First-principles data

RhCl(PF3)2 on H/Rh(111) at an H precoverage of 12.7 atoms/nm², simulation cell of 1.57 nm² in the surface plane by RPBE//rev-vdW-DF2 (remark: the same calculation in rev-vdW-DF2 missed its lab check on clean surfaces) => adsorption energy (negative if bound) -1.17 eV
h-boron nitride, palladium atom occupying a boron lattice site (Pd_B) by r²SCAN+rVV10 => distance from the Pd atom to its nearest neighbour, N (charge +1) 1.93 Å, displacement of the Pd atom from the lattice site (charge +1) 1.19 Å, distance from the Pd atom to its nearest neighbour, N (charge 0) 1.93 Å, displacement of the Pd atom from the lattice site (charge 0) 1.31 Å, distance from the Pd atom to its nearest neighbour, N (charge -1) 2.05 Å, displacement of the Pd atom from the lattice site (charge -1) 1.31 Å
the reaction AlFI* → AlI* + F* on Al/Ir-terminated IrAl(110) by r²SCAN+rVV10//rev-vdW-DF2 (remark: the same calculation in rev-vdW-DF2 missed its lab check) => activation barrier from the adsorbed reactant 1.09 eV
La4C2Cl5 (space group Immm), r2SCAN-relaxed structure, a < b < c by GGA-PBEsol (remark: without dispersion, so weakly bound layers or chains may lie too far apart) => ballistic conductance per area (across the (001) plane) 0.0118 ×10¹⁵ S/m², ballistic conductance per area (across the (100) plane) 0.209 ×10¹⁵ S/m², ballistic conductance per area (across the (010) plane) 0.0657 ×10¹⁵ S/m², ballistic conductance per area (across the (110) plane) 0.188 ×10¹⁵ S/m², ballistic conductance per area (across the (101) plane) 0.204 ×10¹⁵ S/m², ballistic conductance per area (across the (011) plane) 0.0600 ×10¹⁵ S/m²
Si(111), with one H on each top Si atom, etch step (*Si)3Si• + Br2(g) → (*Si)3SiBr + Br(g) (the dangling bond taking Br from Br2), 1.15 nm² cell by HSE06-D3(BJ)//r²SCAN+rVV10 with a CCSD(T) cluster correction (remark: not checked against measurements; without the halogen atom's spin-orbit coupling) => reaction energy (from the separated reactants to the separated products) -1.69 eV
gaseous di-sec-butylamine (HNsBu2), N atom (bonded to H and 2 C), isolated-molecule calculation by PBEsol ΔSCF on r²SCAN+rVV10 geometries => core-level N 1s binding energy (from the vacuum level, calibrated to one measured line) 404.09 eV, core-level N 1s binding-energy shift (relative to N bonded to 3 H in gaseous NH3) -1.43 eV
clean (110) facet of W, bis(diethylamino)silane adsorbed on a full inhibitor layer of aniline (bound by aniline → C6H6N* + ½ H2; 2.0 per nm²), lateral cell area: 1.48 nm² by transition-state theory on optB88-vdW//r²SCAN+rVV10 (remark: not checked against measurements; with estimated vibrations) => Arrhenius activation energy of molecular desorption (250 °C) 1.79 eV, log10 of the rate constant of molecular desorption in s⁻¹ (150 °C) -0.8, log10 of the rate constant of molecular desorption in s⁻¹ (250 °C) 3.2, log10 of the rate constant of molecular desorption in s⁻¹ (350 °C) 6.0
fifth intermediate in the aqueous cleavage of the Ge-O bond of GeF3-OGe(OH)3 (a cluster model of GeO2) by H2O2 (keeping its O-O bond), 3 further explicit waters, etchant at 1 mol/L, associative path; at this point: adduct by ωB97M-V/SMD//B3LYP-D4 => Ge-O Wiberg bond order (bond to the leaving group) 0.33, intrinsic atomic orbital charge on the central Ge 1.81 e, intrinsic atomic orbital charge on the leaving O -0.78 e